Calculated properties

Cu2 Sb2 Sr1 (space group Cmme), manganese substituting for copper (MnCu) (4-fold site), 1 in 12 | DFT-PBEsol | lattice constant a: 6.394 Å | lattice constant b: 6.436 Å | lattice constant c: 10.67 Å | mean distance from the doped site to its 4 nearest neighbours: 2.650 Å | change in volume per atom: 0.490 %
Al1 Nb2 O8 Sc1 (space group C222) | MACE-MPA-0 (machine-learned potential) | volume: 12.9 Å³ per atom
Nb1 O4 Ti1 (space group Pnc2) | DFT-PBE | net moment: 0.12 μB per atom
B6N3AsP2 (space group P31m) | DFT-PBE (remark: doubtful) | mean electron mass: 0.49 electron masses
ordered Sn$_{0.125}$Ge$_{0.125}$Si$_{0.75}$O$_2$ (space group Fmmm) | SevenNet-l3i5 (machine-learned potential) | bulk modulus: 266 GPa
AlSe (aluminium monoselenide) (space group C2/m), neutral selenium self-interstitial (Se$_\text{i}$), 36-atom cell, Se-rich | rev-vdW-DF2 | defect formation energy: -0.08 eV
Au9 Hg1 Sn2 (space group C2), (100) slab, 13.2 Å film | DFT-r2SCAN (remark: doubtful: it includes the strain energy of another functional's geometry) | surface energy: 0.51 J/m²
Hf3 S5 Se1 (space group Cm) | GLLB-SC (remark: doubtful) | mean electron mass: 0.61 electron masses
spinel zinc gallium oxide (space group Fd-3m), aluminum substituting for zinc (AlZn), 1 in 4 | SevenNet-l3i5 (machine-learned potential) | substitution energy: -1.59 eV
diamond-cubic germanium, substitutional arsenic (AsGe), 1 in 32 | DFT (LDA) | substitution energy: 0.69 eV
Bi1 Co1 Zr1 (space group F-43m), (110) slab, 4.4 Å film | DFT-r2SCAN | electron affinity: 3.64 eV
Bi$_2$Te$_3$ (dibismuth tritelluride) (space group R-3m), free-standing 2D crystal, 3 layers | r2SCAN+D3(BJ) | ionization potential: 5.02 eV [observed: Bi2Te3 (R-3m): ionisation energy = 5.3 eV (photoemission threshold)]